DFT results

trigonal Zn5Te4Se (P3m1, trigonal) / r2SCAN+rVV10 and r2SCAN (remark: signs depend on the cell's orientation) / piezoelectric strain coefficient d15 -0.5 pC/N / piezoelectric strain coefficient d22 -1.3 pC/N / piezoelectric strain coefficient d31 0.1 pC/N / piezoelectric strain coefficient d33 -0.4 pC/N
PbBAsO5 (P31) / r2SCAN meta-GGA (remark: signs depend on the cell's orientation) / piezoelectric strain coefficient d11 1.8 pC/N / piezoelectric strain coefficient d14 3.0 pC/N / piezoelectric strain coefficient d15 0.0 pC/N / piezoelectric strain coefficient d22 0.6 pC/N / piezoelectric strain coefficient d31 0.1 pC/N / piezoelectric strain coefficient d33 -1.6 pC/N
monoclinic SrCaLaBiO6 (Pc, monoclinic) / r2SCAN meta-GGA (remark: signs depend on the cell's orientation) / piezoelectric strain coefficient d31 0.4 pC/N / piezoelectric strain coefficient d32 -1.3 pC/N / piezoelectric strain coefficient d33 -0.2 pC/N / piezoelectric strain coefficient d35 3.3 pC/N
briartite (Cu2FeGeS4) / r2SCAN and PBEsol+U (remark: signs depend on the cell's orientation) / piezoelectric strain coefficient d14 1.0 pC/N / piezoelectric strain coefficient d36 -1.3 pC/N
Zn2SeS (R3m) / r2SCAN meta-GGA (remark: signs depend on the cell's orientation) / piezoelectric strain coefficient d15 -0.7 pC/N / piezoelectric strain coefficient d22 -0.4 pC/N / piezoelectric strain coefficient d31 -0.3 pC/N / piezoelectric strain coefficient d33 0.8 pC/N
tetragonal MgCoCr4O8 (I-4m2, tetragonal) / r2SCAN+U and HSE06 (remark: signs depend on the cell's orientation) / piezoelectric strain coefficient d15 1.3 pC/N / piezoelectric strain coefficient d31 0.8 pC/N
triclinic SrAg2GeSeS3 (P1, triclinic) / r2SCAN meta-GGA (remark: signs depend on the cell's orientation) / piezoelectric strain coefficient d31 -5.0 pC/N / piezoelectric strain coefficient d32 -3.1 pC/N / piezoelectric strain coefficient d33 9.7 pC/N / piezoelectric strain coefficient d34 8.2 pC/N / piezoelectric strain coefficient d35 -5.5 pC/N / piezoelectric strain coefficient d36 -11.0 pC/N
rhombohedral BSeF (R3m, rhombohedral) / r2SCAN+rVV10 and r2SCAN (remark: signs depend on the cell's orientation) / piezoelectric strain coefficient d15 -13.5 pC/N / piezoelectric strain coefficient d22 -2.7 pC/N / piezoelectric strain coefficient d31 -0.8 pC/N / piezoelectric strain coefficient d33 -10.8 pC/N
ZrGeTeSe3 (Cmc21) / r2SCAN+rVV10 and r2SCAN (remark: signs depend on the cell's orientation) / piezoelectric strain coefficient d15 1.2 pC/N / piezoelectric strain coefficient d24 5.9 pC/N / piezoelectric strain coefficient d31 -3.3 pC/N / piezoelectric strain coefficient d32 6.9 pC/N / piezoelectric strain coefficient d33 0.2 pC/N
triclinic BaPd(IO3)4 (P1, triclinic) / r2SCAN meta-GGA (remark: signs depend on the cell's orientation) / piezoelectric strain coefficient d21 0.4 pC/N / piezoelectric strain coefficient d22 -2.2 pC/N / piezoelectric strain coefficient d23 -8.2 pC/N / piezoelectric strain coefficient d24 10.8 pC/N / piezoelectric strain coefficient d25 22.6 pC/N / piezoelectric strain coefficient d26 -26.6 pC/N
triclinic CeHf3O8 (P1, triclinic) / r2SCAN meta-GGA (remark: signs depend on the cell's orientation) / piezoelectric strain coefficient d31 -1.0 pC/N / piezoelectric strain coefficient d32 0.3 pC/N / piezoelectric strain coefficient d33 3.2 pC/N / piezoelectric strain coefficient d34 -0.4 pC/N / piezoelectric strain coefficient d35 0.1 pC/N / piezoelectric strain coefficient d36 6.0 pC/N
hexagonal Ho3CuGeS7 (P6_3, hexagonal) / r2SCAN meta-GGA (remark: signs depend on the cell's orientation) / piezoelectric strain coefficient d14 -1.9 pC/N / piezoelectric strain coefficient d15 -6.8 pC/N / piezoelectric strain coefficient d31 -21.6 pC/N / piezoelectric strain coefficient d33 63.2 pC/N
hexagonal Ba3Ca3As4P2 (P-62m, hexagonal) / r2SCAN+rVV10 and r2SCAN (remark: signs depend on the cell's orientation) / piezoelectric strain coefficient d11 -6.4 pC/N
rhombohedral ErAl3(BO3)4 (erbium aluminium borate) (R32, rhombohedral) / r2SCAN meta-GGA (remark: signs depend on the cell's orientation) / piezoelectric strain coefficient d11 5.3 pC/N / piezoelectric strain coefficient d14 -7.9 pC/N
orthorhombic Ni2(O3)(SO4) (Pmn2_1, orthorhombic) / r2SCAN+U and HSE06 (remark: signs depend on the cell's orientation) / piezoelectric strain coefficient d15 -40.7 pC/N / piezoelectric strain coefficient d24 -6.8 pC/N / piezoelectric strain coefficient d31 -2.1 pC/N / piezoelectric strain coefficient d32 3.2 pC/N / piezoelectric strain coefficient d33 -3.2 pC/N
Ba2MgP2 (Cmc21) / r2SCAN+rVV10 and r2SCAN (remark: signs depend on the cell's orientation) / piezoelectric strain coefficient d15 -1.3 pC/N / piezoelectric strain coefficient d24 -15.9 pC/N / piezoelectric strain coefficient d31 -0.3 pC/N / piezoelectric strain coefficient d32 -10.5 pC/N / piezoelectric strain coefficient d33 11.0 pC/N
cubic TaMnFeGe (F-43m, cubic) / r2SCAN meta-GGA (remark: signs depend on the cell's orientation) / piezoelectric strain coefficient d14 -1.3 pC/N
rhombohedral sodium metaniobate (R3c, rhombohedral) / r2SCAN meta-GGA (remark: signs depend on the cell's orientation) / piezoelectric strain coefficient d15 149 pC/N / piezoelectric strain coefficient d22 42.7 pC/N / piezoelectric strain coefficient d31 -0.9 pC/N / piezoelectric strain coefficient d33 15.7 pC/N
triclinic Mg2SnVO6 (P1, triclinic) / r2SCAN+U and HSE06 (remark: signs depend on the cell's orientation) / piezoelectric strain coefficient d31 0.9 pC/N / piezoelectric strain coefficient d32 -0.9 pC/N / piezoelectric strain coefficient d33 2.2 pC/N / piezoelectric strain coefficient d34 -1.6 pC/N / piezoelectric strain coefficient d35 6.8 pC/N / piezoelectric strain coefficient d36 -4.7 pC/N
BaGaON (Pca21) / r2SCAN meta-GGA (remark: signs depend on the cell's orientation) / piezoelectric strain coefficient d15 9.7 pC/N / piezoelectric strain coefficient d24 8.0 pC/N / piezoelectric strain coefficient d31 0.6 pC/N / piezoelectric strain coefficient d32 2.9 pC/N / piezoelectric strain coefficient d33 -2.0 pC/N
orthorhombic EuMgH4 (Cmc2_1, orthorhombic) / r2SCAN and HSE06 (remark: signs depend on the cell's orientation) / piezoelectric strain coefficient d15 -2.9 pC/N / piezoelectric strain coefficient d24 5.4 pC/N / piezoelectric strain coefficient d31 12.1 pC/N / piezoelectric strain coefficient d32 1.9 pC/N / piezoelectric strain coefficient d33 -20.1 pC/N
triclinic ZnIn2Se3S (P1, triclinic) / r2SCAN+rVV10 and r2SCAN (remark: signs depend on the cell's orientation) / piezoelectric strain coefficient d11 0.5 pC/N / piezoelectric strain coefficient d12 -0.3 pC/N / piezoelectric strain coefficient d13 -0.3 pC/N / piezoelectric strain coefficient d14 6.7 pC/N / piezoelectric strain coefficient d15 1.5 pC/N / piezoelectric strain coefficient d16 0.3 pC/N
orthorhombic RbNbB2O6 (Pmn2_1, orthorhombic) / r2SCAN meta-GGA (remark: signs depend on the cell's orientation) / piezoelectric strain coefficient d15 1.4 pC/N / piezoelectric strain coefficient d24 -2.8 pC/N / piezoelectric strain coefficient d31 4.2 pC/N / piezoelectric strain coefficient d32 0.9 pC/N / piezoelectric strain coefficient d33 -2.0 pC/N
MgCdS2 (P-4m2) / r2SCAN meta-GGA (remark: signs depend on the cell's orientation) / piezoelectric strain coefficient d15 -10.4 pC/N / piezoelectric strain coefficient d31 -5.6 pC/N
orthorhombic YAuTe2 (Ima2, orthorhombic) / r2SCAN+rVV10 and r2SCAN (remark: signs depend on the cell's orientation) / piezoelectric strain coefficient d15 -1.9 pC/N / piezoelectric strain coefficient d24 -0.5 pC/N / piezoelectric strain coefficient d31 -5.0 pC/N / piezoelectric strain coefficient d32 1.6 pC/N / piezoelectric strain coefficient d33 -0.5 pC/N
orthorhombic SrCaZnP2 (Cmc2_1, orthorhombic) / r2SCAN meta-GGA (remark: signs depend on the cell's orientation) / piezoelectric strain coefficient d15 3.3 pC/N / piezoelectric strain coefficient d24 11.7 pC/N / piezoelectric strain coefficient d31 2.1 pC/N / piezoelectric strain coefficient d32 17.3 pC/N / piezoelectric strain coefficient d33 -27.8 pC/N
CaY2MoO6 (P1) / r2SCAN+U and HSE06 (remark: signs depend on the cell's orientation) / piezoelectric strain coefficient d31 -0.8 pC/N / piezoelectric strain coefficient d32 2.0 pC/N / piezoelectric strain coefficient d33 -6.0 pC/N / piezoelectric strain coefficient d34 0.5 pC/N / piezoelectric strain coefficient d35 2.4 pC/N / piezoelectric strain coefficient d36 -0.2 pC/N
orthorhombic Ba5Ir2O10 (C222_1, orthorhombic) / PBEsol+U (remark: signs depend on the cell's orientation) / piezoelectric strain coefficient d14 2.0 pC/N / piezoelectric strain coefficient d25 1.2 pC/N / piezoelectric strain coefficient d36 3.5 pC/N
tetragonal CaCu2SiSe4 (I-42m, tetragonal) / r2SCAN meta-GGA (remark: signs depend on the cell's orientation) / piezoelectric strain coefficient d14 -11.9 pC/N / piezoelectric strain coefficient d36 -87.0 pC/N
triclinic Sr2MoO5 (P1, triclinic) / r2SCAN meta-GGA (remark: signs depend on the cell's orientation) / piezoelectric strain coefficient d31 0.0 pC/N / piezoelectric strain coefficient d32 0.0 pC/N / piezoelectric strain coefficient d33 0.0 pC/N / piezoelectric strain coefficient d34 0.1 pC/N / piezoelectric strain coefficient d35 0.4 pC/N / piezoelectric strain coefficient d36 0.6 pC/N
orthorhombic MgCd2O3 (Cmc2_1, orthorhombic) / r2SCAN meta-GGA (remark: signs depend on the cell's orientation) / piezoelectric strain coefficient d15 -14.7 pC/N / piezoelectric strain coefficient d24 -14.2 pC/N / piezoelectric strain coefficient d31 -17.4 pC/N / piezoelectric strain coefficient d32 -18.4 pC/N / piezoelectric strain coefficient d33 43.4 pC/N
hexagonal BaGeO3 (barium metagermanate) (P-62m, hexagonal) / r2SCAN meta-GGA (remark: signs depend on the cell's orientation) / piezoelectric strain coefficient d11 2.0 pC/N